DFT results

[HSE06] N_O+H near the a-SiO2/a-InGaZnO4 interface (model 2), 1.8 Å into the amorphous SiO2 from interface 1 (remark: one site in one model; the passivant doesn't stay bonded at the defect; includes a wider rearrangement of the stack; an unsure charge correction; this method missed its lab check): (+4/0) charge transition level above the a-InGaZnO4 VBM = 0.85 eV